GaN, Li_Ga–Ge_Ga, charge +1, spin 1, about C1 symmetry, nucleus: Ga with 4 N at 1.92 to 1.95 Å, 3.88 Å from the atom with the most spin by DFT-HSE06 → nuclear quadrupole coupling constant (NQCC) of gallium-69 13.6 MHz, η_EFG 0.56, atomic spin population (Voronoi partitioning) -0.006 electrons, integrated s spin density inside the atomic PAW sphere -0.006 electrons, p-projected spin magnetization within the atom's PAW sphere -0.011 electrons, integrated d spin density inside the atomic PAW sphere 0.009 electrons